{"compound": "ScIn2GaN4", "space_group": "P3m1", "system": "+2.4% biaxial strain in the (0001) plane", "method": "GGA-PBE", "strain perpendicular to the (0001) plane [%]": -1.884}
{"compound": "ordered Si0.5Ge0.2Sn0.3", "space_group": "#160", "system": "biaxial ε∥ = -4.5%, (0001) plane", "method": "GGA-PBEsol", "strain perpendicular to the (0001) plane [%]": 4.408}